First-principles data

[PBEsol ΔSCF on r²SCAN+rVV10 geometries] pristine TiN(100), O atom (bonded to Mo, and to Ti of the surface; one of 2 alike) of intact adsorbed MoO2Cl2, surface coverage 0.86 nm⁻² (remark: its lab check passed, but had no case like this): O 1s core-electron binding energy (CEBE) from EF on a scale anchored to one measured line = 530.02 eV
[PBEsol ΔSCF on r²SCAN+rVV10 geometries] α-cristobalite SiO₂ (101) with silanol number αOH = 4.9 nm⁻² (single silanols), O atom (in C3H9O3Si; bonded to C and O; accepting an H bond from O) of the adsorbed product of the step O-SiMe3* + O3 → O-SiMe2(CH2-OOOH)* (earlier: SiMe3(NMe2) binds at O-H and loses NMe2 as HNMe2), surface coverage 0.61 nm⁻² (remark: its lab check passed, but had no case like this; the product may have lower forms): oxygen 1s ionisation energy referred to the adsorbate-free surface's vacuum level after calibration against a single measured line = 539.54 eV, O 1s core-level shift with respect to the substrate line = 1.59 eV
[r²SCAN ΔSCF on r²SCAN+rVV10 geometries] bare non-crystalline InGaZnO₄, O atom (in CHO2; bonded to C, and to In of the surface) of reacted HCOOH (split into CHO2 (on In and Zn) and H (on O)), surface coverage 0.86 nm⁻² (remark: its lab check passed, but had no case like this; one small patch, and a learned potential made the glass; other products may be lower): oxygen 1s ionisation energy referred to the adsorbate-free surface's vacuum level after calibration against a single measured line = 538.22 eV, O 1s core-level shift with respect to the substrate line = 2.18 eV, initial-state component of the O 1s binding energy shift with respect to the substrate line = 0.94 eV, final-state contribution to the O 1s core-level shift relative to the substrate peak = 1.24 eV
[PBEsol ΔSCF on r²SCAN+rVV10 geometries] a-Ta₂O₅ with OH coverage of 4.7 nm⁻², surface O atom (bonded to 2 Ta, and to Ti of the adsorbate; 1.7 Å below the adsorbate-free surface's top heavy atom) beside the adsorbed product of the step O-H* + Ti(NMe2)4 → O-Ti(NMe2)3* + HNMe2, surface coverage 0.79 nm⁻² (remark: its lab check passed, but had no case like this; one small patch, and a learned potential made the glass; the surface is metastable, as it has a lower form; the product may have lower forms): oxygen 1s ionisation energy referred to the adsorbate-free surface's vacuum level after calibration against a single measured line = 535.12 eV, O 1s core-level shift with respect to the substrate line = -0.22 eV
[r²SCAN ΔSCF on r²SCAN+rVV10 geometries] bare Si(100), with buckled dimers (p(2×2)), O atom (in OH; bonded to H, and to Si of the surface) of reacted acetylacetone (enol) (split into C5H7O (on Si) and OH (on Si)), coverage 0.85 per nm² (remark: other products may be lower): oxygen 1s ionisation energy referred to the adsorbate-free surface's vacuum level after calibration against a single measured line = 537.09 eV
[r²SCAN ΔSCF on r²SCAN+rVV10 geometries] Ru(0001)-(2×2) with 0.25 ML of O in hcp sites, surface O atom (bonded to Ru, and to Si of the adsorbate; 0.8 Å above the adsorbate-free surface's top heavy atom) beside reacted SiHCl3 (split into Cl2Si (on O and Ru), H (on Ru) and Cl (on Ru)), surface coverage 0.99 nm⁻² (remark: its lab check passed, but had no case like this; other products may be lower): O 1s core-electron binding energy (CEBE) from EF on a scale anchored to one measured line = 529.21 eV
[PBEsol ΔSCF on r²SCAN+rVV10 geometries] hydroxylated α-Al2O3(0001), with 15.3 bridging OH per nm², surface O atom (bonded to 2 Al, and to Hf of the adsorbate; accepting an H bond from O; level with the adsorbate-free surface's top heavy atom) beside the adsorbed product of the step O-H* + HfI4 → O-HfI3* + HI, coverage 0.73 per nm² (remark: its lab check passed, but had no case like this; the product may have lower forms): oxygen 1s ionisation energy referred to the adsorbate-free surface's vacuum level after calibration against a single measured line = 534.25 eV, O 1s core-level shift with respect to the substrate line = -0.09 eV
[RPBE ΔSCF on r²SCAN+rVV10 geometries] pristine (010) facet of Pnma NiSi (smallest lattice constant b), O atom (bonded to C, and to Si of the surface; O-C 1.27 Å, O-surface Si 1.78 Å) of intact adsorbed W(CO)6, surface coverage 0.89 nm⁻² (remark: its lab check passed, but had no case like this; the thin slab distorts; the surface is metastable, as it has a lower form; a bond of the surface opens): O 1s core-electron binding energy (CEBE) from EF on a scale anchored to one measured line = 532.34 eV
[PBEsol ΔSCF on r²SCAN+rVV10 geometries] a-HfO₂ with OH coverage of 6.7 nm⁻², O atom (bonded to C and Al, and to Hf of the surface) of intact adsorbed AlMe2(OiPr), surface coverage 0.84 nm⁻² (remark: its lab check passed, but had no case like this; one small patch, and a learned potential made the glass): oxygen 1s ionisation energy referred to the adsorbate-free surface's vacuum level after calibration against a single measured line = 535.94 eV, O 1s core-level shift with respect to the substrate line = 1.43 eV
[PBEsol ΔSCF on r²SCAN+rVV10 geometries] Ir(111) surface with a 1/4 ML (2×2) oxygen overlayer in fcc hollow sites, O atom (bonded to H and C, and to Ir of the surface; donating an H bond to O) of intact adsorbed MeOH, surface coverage 0.98 nm⁻²: O 1s core-electron binding energy (CEBE) from EF on a scale anchored to one measured line = 533.06 eV
[r²SCAN ΔSCF on r²SCAN+rVV10 geometries] hydroxylated wurtzite ZnO(0001), with 5.6 bridging OH per nm², surface O atom (bonded to 2 Zn, and to In of the adsorbate; 0.2 Å above the adsorbate-free surface's top heavy atom) beside the adsorbed product of the step O-InMe2* + H2O → O-InMe(OH)* + CH4 (earlier: InMe3 binds at O-H and loses Me as CH4), coverage 0.92 per nm² (remark: its lab check passed, but had no case like this; the slab has an unscreened polarization field; the slab's own field lowers the top's lines by roughly 0.2 eV against the substrate's; the product may have lower forms): oxygen 1s ionisation energy referred to the adsorbate-free surface's vacuum level after calibration against a single measured line = 532.40 eV, O 1s core-level shift with respect to the substrate line = -0.88 eV, initial-state component of the O 1s binding energy shift with respect to the substrate line = -0.86 eV
[RPBE ΔSCF on r²SCAN+rVV10 geometries] Mo(110) (clean surface), O atom (bonded to C, and to 2 Mo of the surface) of intact adsorbed butanal, surface coverage 0.89 nm⁻² (remark: its lab check passed, but had no case like this): O 1s core-electron binding energy (CEBE) from EF on a scale anchored to one measured line = 531.24 eV
[HSE06 ΔSCF on r²SCAN+rVV10 geometries] pristine β-Ga₂O₃(010), O atom (in C2H3O2; bonded to C, and to Ga of the surface; one of 2 alike) of reacted acetic acid (split into C2H3O2 (on Ga) and H (on O)), surface coverage 0.73 nm⁻² (remark: its lab check passed, but had no case like this; the surface is metastable, as it has a lower form; other products may be lower): oxygen 1s ionisation energy referred to the adsorbate-free surface's vacuum level after calibration against a single measured line = 538.55 eV, O 1s core-level shift with respect to the substrate line = 2.26 eV
[r²SCAN ΔSCF on r²SCAN+rVV10 geometries] gaseous bis(acetylacetonato)platinum (Pt(acac)2), O atom (bonded to C and Pt; one of 4 alike), one molecule in free space (remark: its lab check passed, but lacked some of these elements): EB(O 1s) (E_vac = 0, calibrated to one experimental line) = 537.41 eV, ΔEB(O 1s) relative to O bound to 2 H in H₂O(g) = -2.49 eV, initial-state term of ΔEB(O 1s) relative to O attached to 2 H in H₂O gas = 0.43 eV, O 1s BE shift due to final-state effects, referenced to O with 2 bonded H neighbors in H₂O vapor = -2.92 eV